Computed values

1. Cs1 La2 O4 Rb1 (space group P-6m2): PBEsol transverse acoustic velocity vT in polycrystalline form 2.336 km s⁻¹, Debye temperature derived from elastic moduli 287.0 K
2. Cr1 N4 V2 W1 (space group P-6m2), -3% uniaxial strain along [0001]: optB88-vdW N(E) within ~0.2 eV of EF 0.535 states/eV per atom